Task: estimate the rev-vdW-DF2 result for an ordered monolayer of the alkyne C20H38 (R-C≡CH → RCC* + ½ H2, R = octadecyl) on bare (0001)-oriented cobalt surface (Γ = 3.81 molecules nm⁻², 1/cell) (remark: this kind of calculation missed its lab check; such changes were mostly too negative).
Answer: work function change upon coating -1.24 eV

Task: estimate the optB88-vdW on rev-vdW-DF2 geometries result for an ordered monolayer of the phosphonic acid C8H19O3P (R-PO(OH)2 → RPO3H* + ½ H2, R = octyl) on bare WC(0001), ending in W (Γ = 4.55 molecules nm⁻², 1/cell) (remark: this kind of calculation missed its lab check; such changes were mostly too negative; noisy by about 0.05 eV).
Answer: work function change upon coating -2.88 eV

Task: estimate the rev-vdW-DF2 result for an ordered monolayer of the phosphonic acid C6H6F9O3P (R-PO(OH)2 → RPO3H* + ½ H2, R = 1H,1H,2H,2H-perfluorohexyl) on bare (111)-oriented aluminum surface (Γ = 2.42 molecules nm⁻², 1/cell) (remark: this kind of calculation missed its lab check; such changes were mostly too negative; a thicker slab binds a little more weakly).
Answer: work function change upon coating -0.69 eV

Q: What does r2SCAN+rVV10 on rev-vdW-DF2 geometries give for an ordered monolayer of the sulfonic acid C4H10O3S (R-SO3H → RSO3* + ½ H2, R = butyl) on bare (111)-oriented rhodium surface (Γ = 4.6 molecules nm⁻², 2/cell) (remark: this kind of calculation missed its lab check; such changes were mostly too negative)?
A: The work function change upon coating is -1.28 eV.

Q: What does rev-vdW-DF2 give for an ordered monolayer of the aminosilane C12H29NSi (O-H* + R-SiMe2(NMe2) → O-SiMe2R* + HNMe2, R = octyl) on hydroxylated monoclinic HfO2(001) surface carrying 7.6 bridging OH per nm² (Γ = 2.53 molecules nm⁻², 2/cell) (remark: this kind of calculation missed its lab check; such changes were mostly too negative)?
A: The work function shift ΔΦ on coating (vacuum-level step, excluding band bending) is -0.37 eV.

Q: What does optB88-vdW on rev-vdW-DF2 geometries give for an ordered monolayer of the phosphonic acid C11H23O3P (R-PO(OH)2 → RPO3H* + H*, R = undec-10-enyl, H* on a surface anion) on bare GaN(10-10) (2.43 molecules per nm², 2 per cell) (remark: this kind of calculation missed its lab check; such changes were mostly too negative; protons moved, so the layer isn't quite the equation's product)?
A: The work function shift ΔΦ on coating (vacuum-level step, excluding band bending) is 0.95 eV.

Q: What does r2SCAN+rVV10 on rev-vdW-DF2 geometries give for an ordered monolayer of the phosphonic acid C12H27O3P (R-PO(OH)2 → RPO3H* + ½ H2, R = dodecyl) on bare θ-TaN(0001), ending in Ta (3.84 molecules per nm², 2 per cell) (remark: this kind of calculation missed its lab check; such changes were mostly too negative; a head's P has sunk onto the metal, so it's no plain phosphonate; a packing with broken molecules is lower, so the layer may not last; a proton has passed between the heads, so the equation gives their average form)?
A: The work function change upon coating is -2.28 eV.

Task: estimate the r2SCAN+rVV10 on rev-vdW-DF2 geometries result for an ordered monolayer of the thiol C2H6S (R-SH → RS* + ½ H2, R = ethyl) on bare Pt(111) (5 molecules per nm², 1 per cell) (remark: this kind of calculation missed its lab check; such changes were mostly too negative).
Answer: work function change upon coating -2.36 eV